Computed values

In₅AlAs₆ in P3m1
functional: DFT-PBE
calculated density: 5.089 g cm⁻³
⟨d_NN⟩: 2.625 Å
a: 4.322 Å
c-axis length: 21.20 Å
average nearest-neighbor distance at the 4-coordinate As site: 2.648 Å

BaCd₄La in F4̄3m, -1.5% strain applied along the [001] axis
functional: DFT-PBEsol
calculated density: 7.577 g cm⁻³
⟨d_NN⟩: 3.184 Å
min. La–1NN distance: 3.526 Å
longest La–X distance (X = first-shell neighbor): 3.725 Å
average strain perpendicular to the loading direction: 0.434 %

Pb₃CGe₂ in I4̄m2
functional: DFT-PBE
calculated density: 7.672 g cm⁻³
⟨d_NN⟩: 2.587 Å
a: 4.252 Å
c-axis length: 18.65 Å
mean distance between the Pb site and its first-shell neighbors: 2.587 Å

ordered HgS₀.₂₅Se₀.₇₅ in P3m1
functional: DFT (r2SCAN)
calculated density: 7.716 g cm⁻³
⟨d_NN⟩: 2.639 Å
a: 4.332 Å
average nearest-neighbor distance at the 4-coordinate Hg site: 2.656 Å

TaV₂WO₈ in Cmm2
functional: DFT-PBEsol
remark: not the ground state
calculated density: 7.794 g cm⁻³
⟨d_NN⟩: 1.937 Å
a: 6.602 Å
cell length b: 6.680 Å
c-axis length: 5.745 Å
average nearest-neighbor distance at the 6-coordinate V site: 1.969 Å

bismuth vanadium tetraoxide in Cmmm
functional: DFT-PBE
calculated density: 6.825 g cm⁻³
⟨d_NN⟩: 1.961 Å
a: 7.042 Å
cell length b: 7.133 Å
c-axis length: 3.138 Å
average nearest-neighbor distance at the 6-coordinate Bi site: 2.321 Å
experiment: BiVO4 (pucherite, Pbcn): density = 6.63 g/cm³ (calculated from unit cell, X-ray)

Ca₂Ni₃O₅ in Immm
functional: DFT-PBE
calculated density: 4.946 g cm⁻³
⟨d_NN⟩: 2.025 Å
a: 3.164 Å
cell length b: 3.914 Å
c-axis length: 18.23 Å
mean distance between the Ni site and its first-shell neighbors: 1.985 Å

MgAg₂ in Immm
functional: DFT-PBEsol
calculated density: 7.705 g cm⁻³
⟨d_NN⟩: 2.825 Å
a: 3.244 Å
cell length b: 3.515 Å
c-axis length: 9.074 Å
smallest separation between any silver atom and another atom: 2.825 Å

NbW₃S₈ in P6₃/mmc
functional: PBE+D3(BJ)
calculated density: 7.072 g cm⁻³
⟨d_NN⟩: 2.412 Å
a: 6.395 Å
c-axis length: 11.95 Å

CoAgCu₂ in Cmmm
functional: DFT-PBE
calculated density: 9.204 g cm⁻³
⟨d_NN⟩: 2.633 Å
a: 5.405 Å
cell length b: 7.451 Å
c-axis length: 2.633 Å
average nearest-neighbor distance at the 12-coordinate Ag site: 2.657 Å

Pb₃C₂Ge in P3m1
functional: DFT-PBEsol
calculated density: 9.085 g cm⁻³
⟨d_NN⟩: 2.421 Å
a: 3.689 Å
c-axis length: 22.28 Å
mean distance between the Pb site and its first-shell neighbors: 2.428 Å

C15 ZrV2 in Fd-3m
functional: DFT-PBEsol
calculated density: 6.709 g cm⁻³
⟨d_NN⟩: 2.714 Å
a: 7.258 Å
average nearest-neighbor distance at the 6-coordinate V site: 2.566 Å
experiment: density = 6.4 g/cm³, a = 7.438 Å (C15, X-ray diffraction)

Au₃Cu₃In₂ in Amm2
functional: DFT (LDA)
calculated density: 13.49 g cm⁻³
⟨d_NN⟩: 2.638 Å
a: 4.464 Å
cell length b: 5.813 Å
c-axis length: 9.595 Å
average nearest-neighbor distance at the 12-coordinate In site: 2.827 Å

Si₃As₄ in P31c
functional: DFT-PBEsol
calculated density: 4.017 g cm⁻³
⟨d_NN⟩: 2.371 Å
a: 10.05 Å
c-axis length: 7.263 Å
average nearest-neighbor distance at the 3-coordinate As site: 2.393 Å

Cu2HgSiTe4 in I-4
functional: DFT-PBE
calculated density: 6.202 g cm⁻³
⟨d_NN⟩: 2.625 Å
a: 6.141 Å
c-axis length: 12.30 Å
average nearest-neighbor distance at the 4-coordinate Te site: 2.665 Å
experiment: Cu2HgSiTe4 (stannite, I-42m): density = 6.551 g/cm³ (300 K, X-ray)

GaAl₅Sb₆ in P3m1
functional: DFT-PBE
calculated density: 4.284 g cm⁻³
⟨d_NN⟩: 2.696 Å
a: 4.406 Å
c-axis length: 21.56 Å
average nearest-neighbor distance at the 4-coordinate Sb site: 2.697 Å

strontium dioxide in I4₁/amd
functional: DFT-PBEsol
calculated density: 3.463 g cm⁻³
⟨d_NN⟩: 2.109 Å
a: 3.796 Å
c-axis length: 15.92 Å
smallest separation between any strontium atom and another atom: 2.316 Å
experiment: SrO2 (tetragonal, I4/mmm): density = 4.78 g/cm³ (298 K)

LaYTi₂O₆ in I4̄2m
functional: DFT-PBEsol
calculated density: 6.030 g cm⁻³
⟨d_NN⟩: 2.068 Å
a: 5.406 Å
c-axis length: 7.907 Å
average nearest-neighbor distance at the 6-coordinate Ti site: 1.978 Å

NaBe₂Ge₂ in P4/nmm
functional: DFT (r2SCAN)
calculated density: 4.034 g cm⁻³
⟨d_NN⟩: 2.463 Å
a: 3.868 Å
c-axis length: 10.25 Å
average nearest-neighbor distance at the 16-coordinate Na site: 3.087 Å

Ti₃AlSi in Pm3̄m
functional: DFT-PBE
calculated density: 3.397 g cm⁻³
⟨d_NN⟩: 2.489 Å
a: 4.597 Å
average nearest-neighbor distance at the 6-coordinate Si site: 2.298 Å

GeTiO₃ in Pm3̄m
functional: DFT-PBEsol
calculated density: 4.942 g cm⁻³
⟨d_NN⟩: 2.079 Å
a: 3.840 Å
average nearest-neighbor distance at the 12-coordinate Ge site: 2.715 Å

Pb₂HfNbS₆ in Pmm2
functional: DFT-PBE
calculated density: 5.742 g cm⁻³
⟨d_NN⟩: 2.475 Å
a: 4.878 Å
cell length b: 9.733 Å
c-axis length: 5.349 Å
average nearest-neighbor distance at the 5-coordinate Nb site: 2.433 Å

PtNi in R3̄m
functional: DFT (LDA)
calculated density: 16.53 g cm⁻³
⟨d_NN⟩: 2.580 Å
a: 2.666 Å
c-axis length: 12.43 Å
average nearest-neighbor distance at the 12-coordinate Pt site: 2.623 Å

SnCSi₁₄ in P4̄2m
functional: DFT-PBEsol
calculated density: 2.832 g cm⁻³
⟨d_NN⟩: 2.233 Å
a: 5.368 Å
c-axis length: 10.66 Å
average nearest-neighbor distance at the 4-coordinate C site: 1.981 Å

TaTiN₂ in P6̄
functional: DFT-PBEsol
calculated density: 9.834 g cm⁻³
⟨d_NN⟩: 2.035 Å
a: 5.116 Å
c-axis length: 5.739 Å
mean distance between the Ti site and its first-shell neighbors: 2.055 Å

InNO₃ in R3m
functional: DFT-PBEsol
calculated density: 3.634 g cm⁻³
⟨d_NN⟩: 1.581 Å
a: 5.460 Å
c-axis length: 9.387 Å
average nearest-neighbor distance at the 6-coordinate In site: 2.882 Å

ordered YIn₀.₅Al₀.₅N₂ in P2/m
functional: DFT-PBEsol
calculated density: 6.295 g cm⁻³
⟨d_NN⟩: 2.250 Å
a: 5.530 Å
cell length b: 3.324 Å
c-axis length: 5.726 Å
lattice parameter β (conventional cell): 109.7 degrees

PtSi in P4/nmm
functional: DFT-PBE
calculated density: 12.51 g cm⁻³
c-axis length: 4.980 Å
average nearest-neighbor distance at the 10-coordinate Pt site: 2.728 Å
experiment: PtSi (MnP type, Pnma): density = 12.394 g/cm³ (X-ray density)

fluorite-type AuGa₂
functional: DFT-PBEsol
remark: doubtful
calculated density: 9.928 g cm⁻³

Mo₆RuNi in Pm3̄, -3% strain applied along the [001] axis
functional: DFT-PBEsol
calculated density: 10.61 g cm⁻³
⟨d_NN⟩: 2.487 Å
min. Mo–1NN distance: 2.363 Å
longest Mo–X distance (X = first-shell neighbor): 3.001 Å
average strain perpendicular to the loading direction: 0.789 %

CsInP₂S₆ in Imm2
functional: DFT-PBEsol
calculated density: 3.157 g cm⁻³
⟨d_NN⟩: 2.287 Å
a: 7.130 Å
cell length b: 8.966 Å
c-axis length: 8.262 Å
average nearest-neighbor distance at the 4-coordinate In site: 3.079 Å

WPtS₄ in I4̄
functional: DFT-PBE
calculated density: 5.101 g cm⁻³
⟨d_NN⟩: 2.248 Å
a: 6.540 Å
c-axis length: 7.718 Å
average nearest-neighbor distance at the 4-coordinate Pt site: 2.330 Å